DFT results

Ti4As3 (space group I-43d, no. 220), start: r²SCAN | G₀W₀@r2SCAN | G0W0 quasiparticle lifetime of electrons 2 eV above the Fermi level 3.1 fs | G0W0 electron inelastic scattering length at 2 eV 0.4 nm | G0W0 quasiparticle lifetime of holes 2 eV below the Fermi level 5.2 fs | G0W0 hole inelastic mean free path at 2 eV 1.6 nm | G0W0 electron inelastic scattering length at 5 eV 0.3 nm
Zn3Ag4Mg (space group Im-3m, no. 229) | G₀W₀@r2SCAN | G0W0 quasiparticle lifetime of electrons 2 eV above the Fermi level 20.9 fs | G0W0 electron inelastic scattering length at 2 eV 19.9 nm | G0W0 electron inelastic scattering length at 5 eV 4.5 nm | G0W0 quasiparticle lifetime of holes 2 eV below the Fermi level 10.5 fs | G0W0 hole inelastic mean free path at 2 eV 11.5 nm
InAu3Ag3 (space group Imm2, no. 44), start: r²SCAN | G₀W₀@r2SCAN | G0W0 quasiparticle lifetime of electrons 2 eV above the Fermi level 16.7 fs | G0W0 electron inelastic scattering length at 2 eV 19.8 nm | G0W0 quasiparticle lifetime of holes 2 eV below the Fermi level 17.4 fs | G0W0 hole inelastic mean free path at 2 eV 13.1 nm | G0W0 electron inelastic scattering length at 5 eV 3.7 nm
Ba2YCu (space group Cmcm), start: r²SCAN | G₀W₀@r2SCAN | G0W0 quasiparticle lifetime of electrons 2 eV above the Fermi level 2.0 fs | G0W0 electron inelastic scattering length at 2 eV 0.4 nm | G0W0 quasiparticle lifetime of holes 2 eV below the Fermi level 1.9 fs | G0W0 hole inelastic mean free path at 2 eV 0.5 nm | G0W0 electron inelastic scattering length at 5 eV 0.2 nm